[r2SCAN+rVV10] HfF₄ adsorbed at the bare (100) facet of TiN, molecular adsorption, coverage 0.86 nm⁻²: Bader net charge on the adsorbed molecule or its fragments = -0.54 e, Φ(with adsorbate) − Φ(without adsorbate) = 0.22 eV
[rev-vdW-DF2] CH adsorbed on the Si-terminated NiSi₂(111) surface: net adsorbate charge (Bader partitioning of the electron density) = -1.45 e, work function shift on adsorption at 1 adsorbate per 1.15 nm² = 0.00 eV, top harmonic vibrational frequency of the adsorbed species = 3013 1/cm
[r2SCAN+rVV10] H₂ adsorption on clean Ia-3 In₂O₃(111), molecular adsorption, coverage 0.56 nm⁻²: Bader net charge on the adsorbed molecule or its fragments = 0.00 e, change in vacuum level on adsorption = -0.03 eV
[rev-vdW-DF2] SiH₃SiH₂ surface species on the silicon termination of C54-TiSi₂(111) with N(CH₃)₂ preadsorbed at an areal density of 3.7 nm⁻², simulation cell of 1.36 nm² in the surface plane: net adsorbate charge (Bader partitioning of the electron density) = -0.34 e, change in surface work function after adsorption = 0.26 eV, top harmonic vibrational frequency of the adsorbed species = 2164 1/cm
[r2SCAN+rVV10] InMe3 adsorbed on hydroxylated hexagonal La2O3(0001), with 10.0 OH per nm², molecular adsorption, coverage 0.83 nm⁻² (remark: one of several forms of this termination; the surface is metastable, as it has a lower form; a bond of the surface opens): Bader net charge on the adsorbed molecule or its fragments = -0.09 e, change in vacuum level on adsorption = 0.67 eV
[r2SCAN+rVV10] Hf(NEt2)4 adsorbed on bare Cu2O(111), molecular adsorption, coverage 0.81 nm⁻²: Bader net charge on the adsorbed molecule or its fragments = 0.18 e, change in vacuum level on adsorption = -0.97 eV
[r2SCAN+rVV10] ethanethiol adsorbed on clean NiAl(110), molecular adsorption, coverage 1.08 nm⁻²: Bader net charge on the adsorbed molecule or its fragments = 0.05 e, Φ(with adsorbate) − Φ(without adsorbate) = -1.08 eV
[r2SCAN+rVV10] HfCl₄ on hydroxyl-covered wurtzite ZnO (101̄0) with μ1-OH, bridging OH and H₂O densities of 3.0, 3.0 and 3.0 nm⁻², respectively, molecular adsorption, coverage 0.75 nm⁻² (remark: a bond of the surface opens): Bader net charge on the adsorbed molecule or its fragments = -0.12 e, change in vacuum level on adsorption = 1.13 eV
[rev-vdW-DF2] NH₃ on Ir(111) in the presence of preadsorbed acac (3.1 ligands/nm²), 1.61 nm² cell, acac: acetylacetonate (remark: the layer rearranges into a higher form than its reference, and a lower one may exist; the layer has a lower arrangement that the search missed; the search may have missed a lower arrangement of the layer): net adsorbate charge (Bader partitioning of the electron density) = 0.24 e, change in surface work function after adsorption = -0.25 eV, top harmonic vibrational frequency of the adsorbed species = 3441 1/cm
[r2SCAN+rVV10] atomic S adsorbed on α-quartz SiO2(0001) with 9.7 geminal silanols per nm², coverage of 0.70 nm⁻² (remark: at best metastable, as a reacted form is lower in r2SCAN+rVV10): Bader net charge on the adsorbed molecule or its fragments = -0.12 e, change in vacuum level on adsorption = 0.37 eV, unsigned net spin moment of the adsorbate by Hirshfeld population analysis = 0.00 μB
[rev-vdW-DF2] CH₃CHC adsorbed on Si-terminated t-MoSi₂(112) (remark: the surface itself rearranges): net adsorbate charge (Bader partitioning of the electron density) = -1.53 e, work function shift on adsorption at 1 adsorbate per 1.24 nm² = -0.36 eV, top harmonic vibrational frequency of the adsorbed species = 3008 1/cm
[r2SCAN+rVV10] MeSH adsorbed on 4H-SiC(0001), with one OH on each top Si atom, molecular adsorption, coverage 1.02 nm⁻² (remark: an idealized termination): Bader net charge on the adsorbed molecule or its fragments = 0.04 e, change in vacuum level on adsorption = -0.07 eV
[r2SCAN+rVV10] iPrOH adsorbed on bare amorphous InGaZnO4, molecular adsorption, coverage 0.86 nm⁻² (remark: one small patch, and a learned potential made the glass): Bader net charge on the adsorbed molecule or its fragments = 0.05 e, change in vacuum level on adsorption = -0.84 eV
[r2SCAN+rVV10] O₃ adsorbate on the clean (100) surface of copper, molecular adsorption, coverage 0.99 nm⁻² (remark: at best metastable, as a reacted form is lower in r2SCAN+rVV10): Bader net charge on the adsorbed molecule or its fragments = -1.19 e, Φ(with adsorbate) − Φ(without adsorbate) = 0.50 eV
[r2SCAN+rVV10] FeCp2 adsorbed on hydroxylated α-Al2O3(0001), with 15.3 bridging OH per nm², coverage 0.73 per nm², intact: Bader net charge on the adsorbed molecule or its fragments = -0.01 e, change in vacuum level on adsorption = 0.09 eV
[r2SCAN+rVV10] BCl₃ on bare beta-Ga₂O₃(010), molecular adsorption, coverage 0.73 nm⁻² (remark: the surface is metastable, as it has a lower form; at best metastable, as a reacted form is lower in r2SCAN+rVV10): Bader net charge on the adsorbed molecule or its fragments = 0.23 e, change in vacuum level on adsorption = 0.06 eV